Computed values

[LAK on r2SCAN geometries] amorphous ternary oxide containing indium and gallium in a mole ratio of 1 to 2, O atom (bonded to 2 In and 1 Ga; to 3 In and 1 Ga without the defect; 2.07 Å from the defect) at an O vacancy (charge +2; the missing O was bonded to 2 In and 2 Ga; nearest metals Ga at 2.3 Å, In at 2.4 Å, Ga at 2.4 Å, In at 2.4 Å and Ga at 3.3 Å) (remark: such values missed their lab check; a learned potential made the glass): C_Q(¹⁷O) = 3.67 MHz
[transition-state theory on rev-vdW-DF2] O adatom on single-layer 1T-PtSe2 (remark: the same calculation in r2SCAN+rVV10 missed its lab check on barriers; the prefactor is assumed, and may be tenfold off): jump rate per path along the easiest diffusion direction at 25 °C = 9.9e-07 s⁻¹, jump rate per path along the easiest diffusion direction at 100 °C = 0.0074 s⁻¹, jump rate per path along the easiest diffusion direction at 250 °C = 210 s⁻¹, jump rate per path along the easiest diffusion direction at 400 °C = 66000 s⁻¹